HgTl2GeCl6 (P-1, triclinic) by r2SCAN+rVV10 -> mean energy of the filled germanium 4s states measured from the valence band edge -6.14 eV, per-atom electron population of the occupied Ge(4p) states 1.5, per-atom electron population of the occupied Cl(3p) states 5.5, mean energy of the filled chlorine 3p states measured from the valence band edge -2.94 eV
MnSb4S7 (C2/m) by r2SCAN+rVV10 -> mean energy of the filled sulfur 3p states measured from the valence band edge -3.27 eV